Ta2SiTe4 (P21/c) by r2SCAN meta-GGA => ΔEf -0.45 eV/atom
orthorhombic O3SbY (Pnma) by HSE06 hybrid DFT => calculated minimum vertical gap between the valence and conduction bands 3.85 eV
cubic AlF6LiNa2 (Fm-3m) by r2SCAN meta-GGA => calculated density 3.06 g/cc, cohesive energy per atom 4.67 eV/atom
orthorhombic As3BaPd5 (Cmcm) by r2SCAN meta-GGA => average volume per atom 19.0 Å³/atom